Crystal; Symmetry; Theory; Volume [Å³/atom]
Mo3V4Ta; P4/mmm, No. 123; DFT (r2SCAN); 14.6